Computed values

hybrid DFT (HSE06) gives TaW$_2$Mo (space group Immm, #71) a density of states N(E) averaged over approximately E$_F$ ± 0.4 eV of 0.345 states/eV per atom.
hybrid DFT (HSE06) predicts that the point defect Al$_\text{Ta}$ in AlB2-type tantalum diboride (Al doping level: 25%) has a density of states N(E) averaged over approximately E$_F$ ± 0.4 eV of 0.227 states/eV per atom.
optPBE-vdW predicts that YCu2O4 (space group I41/a) has a density of states N(E) averaged over approximately E$_F$ ± 0.4 eV of 0.386 states/eV per atom, a spin polarization near the Fermi level of 25.92 % and a highest spin moment of any atom of 0.241 μB.
rVV10 predicts that the point defect Sc$_\text{Ta}$ (next to 5 Se and 1 Te) in ordered TaWSe$_{3.5}$Te$_{0.5}$ (space group Pm, #6) (1 out of 4) has a density of states N(E) averaged over approximately E$_F$ ± 0.4 eV of 0.520 states/eV per atom.
hybrid DFT (HSE06) predicts that the point defect Bi$_\text{Ti}$ in C54 titanium disilicide (space group Fddd, #70) (1 out of 12) has a density of states N(E) averaged over approximately E$_F$ ± 0.4 eV of 0.295 states/eV per atom.
DFT (PBEsol) gives Bi substituting for Sn (3-fold site) in Y3Co2Sn3 (space group P-1) (1 in 12) a density of states N(E) averaged over approximately E$_F$ ± 0.4 eV of 0.693 states/eV per atom.
DFT (r2SCAN) gives Sr$_3$RuSb$_2$O$_6$ (space group P$\bar{3}$m1, #164) a density of states N(E) averaged over approximately E$_F$ ± 0.4 eV of 0.307 states/eV per atom.
DFT (LDA) predicts that the point defect Pd$_\text{Ni}$ in Fe$_6$Co$_3$PtNi$_2$ (space group P4/mmm, #123) (Pd doping level: 25%) has a density of states N(E) averaged over approximately E$_F$ ± 0.4 eV of 1.147 states/eV per atom, a spin polarization near the Fermi level of -37.07 %, a net μ$_{spin}$ per cell of 43.54 μB and a highest spin moment of any atom of 2.626 μB.
DFT (LDA) gives Y$_6$AsSb$_5$ (space group C2/m, #12) a density of states N(E) averaged over approximately E$_F$ ± 0.4 eV of 0.171 states/eV per atom.
MN15-L gives ordered In$_{0.5}$Ga$_{0.5}$S (space group I4/mcm, #140) a density of states N(E) averaged over approximately E$_F$ ± 0.4 eV of 0.098 states/eV per atom.
GAM gives C substituting for N (site 5 of 7) in Hf5ZrVN7 (space group R3m) (14.3% C) (remark: not the ground state; doubtful) a density of states N(E) averaged over approximately E$_F$ ± 0.4 eV of 0.422 states/eV per atom.
HSE12s gives Nb substituting for Mo (site 3 of 3) in WMo3S2Te6 (space group Pm) (1 in 6) a density of states N(E) averaged over approximately E$_F$ ± 0.4 eV of 0.198 states/eV per atom.
r2SCAN-L gives the point defect In$_\text{Y}$ (next to 2 B and 4 Se) in Y$_5$BSe$_4$ (space group I4/m, #87) (1 out of 15) a density of states N(E) averaged over approximately E$_F$ ± 0.4 eV of 0.398 states/eV per atom.
DFT (PBEsol) gives V$_2$CGe (space group R3m, #160) a density of states N(E) averaged over approximately E$_F$ ± 0.4 eV of 0.666 states/eV per atom.
r2SCAN+D3(BJ)-ATM predicts that Sc$_2$Ti$_2$Sn$_2$O (space group I4/mmm, #139) has a density of states N(E) averaged over approximately E$_F$ ± 0.4 eV of 0.827 states/eV per atom.
DFT (PBEsol) gives a neutral Hf vacancy in Hf3Zr3PdSb2 (space group P31m) (27-atom cell) a density of states N(E) averaged over approximately E$_F$ ± 0.4 eV of 0.779 states/eV per atom.
DFT (PBEsol) predicts that the point defect Na$_\text{Sn}$ in NiAs-type AuSn (1 out of 16) has a density of states N(E) averaged over approximately E$_F$ ± 0.4 eV of 0.344 states/eV per atom.
hybrid DFT (HSE06) predicts that the point defect Y$_\text{Sc}$ (next to 3 Ga, 1 Ni, 4 Ru and 6 Sc) in Sc$_4$Ru$_2$NiGa (space group R$\bar{3}$m, #166) (1 out of 16) has a density of states N(E) averaged over approximately E$_F$ ± 0.4 eV of 0.379 states/eV per atom.
DFT (r2SCAN) gives the neutral point defect Va$_\text{In}$ (next to 3 S) in In$_6$Se$_3$S$_2$ (space group C2/m, #12) (cell size N$_{atoms}$ = 33) (remark: doubtful) a density of states N(E) averaged over approximately E$_F$ ± 0.4 eV of 0.166 states/eV per atom.
DFT (r2SCAN) predicts that the point defect Co$_\text{Ni}$ in Ca$_2$Ni$_6$GeC (space group R$\bar{3}$m, #166) (1 out of 24) has a density of states N(E) averaged over approximately E$_F$ ± 0.4 eV of 0.489 states/eV per atom.
DFT (PBEsol) gives the neutral point defect Va$_\text{Sr}$ in SrPtAl$_6$ (space group P4/mmm, #123) (cell size N$_{atoms}$ = 32) a density of states N(E) averaged over approximately E$_F$ ± 0.4 eV of 0.326 states/eV per atom.
hybrid DFT (HSE06) predicts that the point defect Cd$_\text{Au}$ in CaAu$_2$In (space group Fm$\bar{3}$m, #225) (1 out of 16) has a density of states N(E) averaged over approximately E$_F$ ± 0.4 eV of 0.315 states/eV per atom.
SCAN+rVV10 gives the neutral point defect Ga$_\text{Ag}$ in BaAgGa$_3$ (space group I4mm, #107) (cell size N$_{atoms}$ = 25) a density of states N(E) averaged over approximately E$_F$ ± 0.4 eV of 0.399 states/eV per atom.
DFT (PBEsol) gives Nb4CoAs (space group P4/mcc) a density of states N(E) averaged over approximately E$_F$ ± 0.4 eV of 0.831 states/eV per atom, a modulus of rigidity (Hill average) of 99.97 GPa, an isotropic Young's modulus in the Voigt–Reuss–Hill (VRH) scheme of 257.2 GPa, an elastic tensor component C$_{11}$ of 326.0 GPa, an elastic tensor component C$_{12}$ of 127.7 GPa and an elastic tensor component C$_{13}$ of 138.5 GPa.
r2SCAN+rVV10+SOC predicts that the neutral point defect Va$_\text{Ge}$ (5-fold site) in La$_2$Au$_4$AgGe$_3$ (space group P$\bar{4}$m2, #115) (cell size N$_{atoms}$ = 30) has a density of states N(E) averaged over approximately E$_F$ ± 0.4 eV of 0.428 states/eV per atom.
DFT (PBEsol) predicts that U$_2$Ni$_2$In (space group P4/mbm, #127) has a density of states N(E) averaged over approximately E$_F$ ± 0.4 eV of 2.426 states/eV per atom and a highest spin moment of any atom of 1.013 μB.
DFT (r2SCAN) predicts that a neutral Ca vacancy in Ca2Sc2Sb2P (space group I4/mmm) (35-atom cell) has a density of states N(E) averaged over approximately E$_F$ ± 0.4 eV of 0.475 states/eV per atom.
optB88-vdW predicts that the point defect Pt$_\text{Ge}$ in orthorhombic copper germanium selenide (space group Imm2, #44) (1 out of 5) has a density of states N(E) averaged over approximately E$_F$ ± 0.4 eV of 0.301 states/eV per atom.
optB86b-vdW gives Te substituting for Se in Bi3SeS3 (space group P21/m) (1 in 4) a density of states N(E) averaged over approximately E$_F$ ± 0.4 eV of 0.269 states/eV per atom.
DFT (r2SCAN) predicts that the neutral point defect Ge$_\text{Co}$ in CoNbGe$_2$ (space group P4/nmm, #129) (cell size N$_{atoms}$ = 32) has a density of states N(E) averaged over approximately E$_F$ ± 0.4 eV of 0.534 states/eV per atom, a spin polarization near the Fermi level of -27.65 %, a net μ$_{spin}$ per cell of 7.547 μB and a highest spin moment of any atom of 1.255 μB.
DFT (PBEsol) gives the point defect Ir$_\text{Ru}$ (next to 6 Sc and 2 Sn) in Sc$_2$Ru$_3$Sn (space group P$\bar{3}$m1, #164) (1 out of 18) a density of states N(E) averaged over approximately E$_F$ ± 0.4 eV of 0.728 states/eV per atom.
hybrid DFT (HSE06) gives TiTa2W3 (space group P4/mmm) a density of states N(E) averaged over approximately E$_F$ ± 0.4 eV of 0.881 states/eV per atom.